{"compound": "amorphous InGaZnO₄ with a low mass density of 4.75 g cm⁻³", "system": "O atom (neighbours Ga at 1.82 Å (which has 3 O), Ga at 1.89 Å (4 O), In at 2.22 Å (5 O); 2.98 Å from the defect) at an O vacancy (charge +2; the missing O was bonded to 1 Ga and 2 Zn; nearest metals Ga at 2.5 Å, Zn at 2.8 Å, Zn at 2.9 Å, In at 3.0 Å and Ga at 3.7 Å)", "method": "r2SCAN with half a core hole", "remark": "such values missed their lab check; a learned potential made the glass", "defect-induced shift of the same atom's O K-edge onset [eV]": -0.47, "centre-of-gravity shift of the O K-edge absorption spectrum with respect to the same atom in the defect-free cell [eV]": 0.02}